First-principles data

1. amorphous In-Ga-Zn-O (In:Ga:Zn = 2:3:1), pristine, quenched model 3: r²SCAN ΔSCF (remark: such values missed their lab check; a learned potential made the glass) Δ[EB(O 1s) − EB(In 3d)] (mean binding energies, relative to crystalline In2O3) 0.22 eV, change in the mean core-level separation Eb(O 1s) − Eb(Ga 2p) compared with the β-Ga2O3 crystal -0.24 eV, Δ[EB(O 1s) − EB(Zn 2p)] (mean binding energies, relative to crystalline ZnO) -0.34 eV
2. non-crystalline In-Zn oxide of metal composition In:Zn = 1:2, pristine, quenched model 5: HSE06 ΔSCF on r²SCAN geometries (remark: such values missed their lab check; a learned potential made the glass) Δ[EB(O 1s) − EB(In 3d)] (mean binding energies, relative to crystalline In2O3) -0.03 eV, Δ[EB(O 1s) − EB(Zn 2p)] (mean binding energies, relative to crystalline ZnO) -0.55 eV